Q: What does DFT-PBEsol give for cubic GaLaAgCa in F-43m?
A: The c44 is 33.17 GPa, the direction-averaged Drude plasma frequency is 4.290 eV, the direction-averaged ρλ is 13.73 10⁻¹⁶ Ω m², the isotropic Poisson ratio (VRH) is 0.302, the longitudinal sound velocity v_l (polycrystalline) is 3.789 km s⁻¹ and the S-wave velocity of the polycrystalline material is 2.017 km s⁻¹.

Task: estimate the PET-OMat-S (machine-learned potential) result for hexagonal TiHfSi in P-62m.
Answer: c44 96.91 GPa, isotropic Poisson ratio (VRH) 0.271, longitudinal sound velocity v_l (polycrystalline) 5.391 km s⁻¹, S-wave velocity of the polycrystalline material 3.022 km s⁻¹ and Debye temperature Θ_D from the average sound velocity 387.4 K

Q: What does MACE-MPA-0 (machine-learned potential) give for trigonal ScLi2RbAs2 in P-3m1?
A: The c44 is 15.94 GPa, the isotropic Poisson ratio (VRH) is 0.256, the longitudinal sound velocity v_l (polycrystalline) is 4.184 km s⁻¹, the S-wave velocity of the polycrystalline material is 2.396 km s⁻¹ and the Debye temperature Θ_D from the average sound velocity is 276.9 K.

Q: What does PET-OMat-S+D3(BJ) (machine-learned potential) give for AgCuAl2Te4 in I-42m?
A: The c44 is 22.38 GPa, the isotropic Poisson ratio (VRH) is 0.357, the longitudinal sound velocity v_l (polycrystalline) is 3.750 km s⁻¹, the S-wave velocity of the polycrystalline material is 1.767 km s⁻¹ and the Debye temperature Θ_D from the average sound velocity is 194.1 K.

Q: What does PET-OMat-S (machine-learned potential) give for tetragonal HgCd2LaSi in I4mm?
A: The c44 is 35.84 GPa, the isotropic Poisson ratio (VRH) is 0.284, the longitudinal sound velocity v_l (polycrystalline) is 3.650 km s⁻¹, the S-wave velocity of the polycrystalline material is 2.004 km s⁻¹ and the Debye temperature Θ_D from the average sound velocity is 231.0 K.

Task: estimate the PET-MAD-S 1.6 (machine-learned potential) result for tetragonal Mo2Nb in P4/nmm.
Answer: c44 55.52 GPa, isotropic Poisson ratio (VRH) 0.303, longitudinal sound velocity v_l (polycrystalline) 5.102 km s⁻¹, S-wave velocity of the polycrystalline material 2.710 km s⁻¹ and Debye temperature Θ_D from the average sound velocity 354.1 K

Task: estimate the PET-OMat-S (machine-learned potential) result for hexagonal GaTa2B in P6_3/mmc.
Answer: c44 132.9 GPa, isotropic Poisson ratio (VRH) 0.243, longitudinal sound velocity v_l (polycrystalline) 5.012 km s⁻¹, S-wave velocity of the polycrystalline material 2.921 km s⁻¹ and Debye temperature Θ_D from the average sound velocity 389.6 K

Task: estimate the SevenNet-0 (machine-learned potential) result for hexagonal MoZr2B6 in P6/mmm.
Answer: c44 94.91 GPa, isotropic Poisson ratio (VRH) 0.328, longitudinal sound velocity v_l (polycrystalline) 7.690 km s⁻¹, S-wave velocity of the polycrystalline material 3.891 km s⁻¹ and Debye temperature Θ_D from the average sound velocity 606.6 K

Q: What does PET-MAD-S 1.6 (machine-learned potential) give for rhombohedral In4ZnCdO8 in R3m?
A: The c44 is 36.70 GPa, the isotropic Poisson ratio (VRH) is 0.364, the longitudinal sound velocity v_l (polycrystalline) is 5.520 km s⁻¹, the S-wave velocity of the polycrystalline material is 2.552 km s⁻¹ and the Debye temperature Θ_D from the average sound velocity is 361.8 K.

Q: What does DFT-HSE06 give for VRuIrGa in F-43m?
A: The c44 is 161.1 GPa, the largest atomic spin magnetic moment is 1.208 Bohr magnetons, the isotropic Poisson ratio (VRH) is 0.270, the longitudinal sound velocity v_l (polycrystalline) is 6.058 km s⁻¹, the S-wave velocity of the polycrystalline material is 3.399 km s⁻¹ and the Debye temperature Θ_D from the average sound velocity is 473.2 K.

Q: What does DFT-PBEsol give for cubic nickel diantimonide (NiSb2) in Fm-3m?
A: The c44 is 11.61 GPa, the isotropic Poisson ratio (VRH) is 0.385, the longitudinal sound velocity v_l (polycrystalline) is 4.036 km s⁻¹, the S-wave velocity of the polycrystalline material is 1.743 km s⁻¹ and the Debye temperature Θ_D from the average sound velocity is 212.5 K.

Q: What does DFT-PBEsol give for RbOsF6 in R-3?
A: The c44 is 4.99 GPa, the largest atomic spin magnetic moment is 1.588 Bohr magnetons, the isotropic Poisson ratio (VRH) is 0.249, the longitudinal sound velocity v_l (polycrystalline) is 2.063 km s⁻¹, the S-wave velocity of the polycrystalline material is 1.193 km s⁻¹ and the Debye temperature Θ_D from the average sound velocity is 154.6 K.

Task: estimate the EAM (force field) result for tetragonal PtCu2Ag in I-4m2.
Answer: c44 70.24 GPa and isotropic Poisson ratio (VRH) 0.361

Task: estimate the PET-OMat-S (machine-learned potential) result for trigonal Zn2Cd2S3Se in P3m1.
Answer: c44 16.46 GPa, isotropic Poisson ratio (VRH) 0.338, longitudinal sound velocity v_l (polycrystalline) 4.225 km s⁻¹, S-wave velocity of the polycrystalline material 2.091 km s⁻¹ and Debye temperature Θ_D from the average sound velocity 242.5 K

Task: estimate the PET-MAD-S 1.6 (machine-learned potential) result for trigonal AlLaGe2 in P-3m1.
Answer: c44 38.93 GPa, isotropic Poisson ratio (VRH) 0.286, longitudinal sound velocity v_l (polycrystalline) 4.350 km s⁻¹, S-wave velocity of the polycrystalline material 2.380 km s⁻¹ and Debye temperature Θ_D from the average sound velocity 278.3 K

Task: estimate the SevenNet-l3i5 (machine-learned potential) result for tetragonal ZnRuBa2N in P4/mmm (remark: doubtful: it relaxed to a cell whose proportions differ from the given one's by over 8%).
Answer: c44 11.62 GPa, isotropic Poisson ratio (VRH) 0.325, longitudinal sound velocity v_l (polycrystalline) 3.713 km s⁻¹, S-wave velocity of the polycrystalline material 1.889 km s⁻¹ and Debye temperature Θ_D from the average sound velocity 213.8 K

Task: estimate the PET-MAD-S 1.6+D3(BJ) (machine-learned potential) result for rhombohedral AlGa4P5 in R3m.
Answer: c44 43.42 GPa, isotropic Poisson ratio (VRH) 0.247, empirical Vickers hardness estimate 7.498 GPa, longitudinal sound velocity v_l (polycrystalline) 6.217 km s⁻¹, S-wave velocity of the polycrystalline material 3.602 km s⁻¹ and Debye temperature Θ_D from the average sound velocity 438.5 K

Task: estimate the PET-MAD-S 1.6 (machine-learned potential) result for TiNbIr6 in P4/mmm.
Answer: c44 226.4 GPa, isotropic Poisson ratio (VRH) 0.221, longitudinal sound velocity v_l (polycrystalline) 5.320 km s⁻¹, S-wave velocity of the polycrystalline material 3.184 km s⁻¹ and Debye temperature Θ_D from the average sound velocity 429.3 K

Task: estimate the PET-MAD-S 1.6 (machine-learned potential) result for tetragonal Zn4STe3 in I-42m.
Answer: c44 35.39 GPa, isotropic Poisson ratio (VRH) 0.286, longitudinal sound velocity v_l (polycrystalline) 4.007 km s⁻¹, S-wave velocity of the polycrystalline material 2.194 km s⁻¹ and Debye temperature Θ_D from the average sound velocity 245.8 K

Task: estimate the MACE-MPA-0 (machine-learned potential) result for tetragonal TaTiAl in P4/nmm.
Answer: c44 62.63 GPa, isotropic Poisson ratio (VRH) 0.330, longitudinal sound velocity v_l (polycrystalline) 4.891 km s⁻¹, S-wave velocity of the polycrystalline material 2.466 km s⁻¹ and Debye temperature Θ_D from the average sound velocity 318.5 K

Task: estimate the PET-OMat-S (machine-learned potential) result for Ca2IrGaN in P4/mmm.
Answer: c44 39.48 GPa, isotropic Poisson ratio (VRH) 0.290, longitudinal sound velocity v_l (polycrystalline) 4.607 km s⁻¹, S-wave velocity of the polycrystalline material 2.507 km s⁻¹ and Debye temperature Θ_D from the average sound velocity 309.1 K

Q: What does PET-OMAD-S (machine-learned potential) give for tetragonal ZnCdHg2Te4 in I-4?
A: The c44 is 20.69 GPa, the isotropic Poisson ratio (VRH) is 0.349, the longitudinal sound velocity v_l (polycrystalline) is 2.976 km s⁻¹, the S-wave velocity of the polycrystalline material is 1.432 km s⁻¹ and the Debye temperature Θ_D from the average sound velocity is 149.9 K.

Q: What does PET-OMat-S (machine-learned potential) give for Sc3Pd2Zn in P4/mmm?
A: The c44 is 45.62 GPa, the isotropic Poisson ratio (VRH) is 0.321, the longitudinal sound velocity v_l (polycrystalline) is 4.858 km s⁻¹, the S-wave velocity of the polycrystalline material is 2.494 km s⁻¹ and the Debye temperature Θ_D from the average sound velocity is 314.8 K.

Q: What does PET-OMat-S (machine-learned potential) give for tetragonal NiCo2W in P4/mmm?
A: The c44 is 131.7 GPa, the isotropic Poisson ratio (VRH) is 0.305, the longitudinal sound velocity v_l (polycrystalline) is 5.562 km s⁻¹, the S-wave velocity of the polycrystalline material is 2.943 km s⁻¹ and the Debye temperature Θ_D from the average sound velocity is 431.4 K.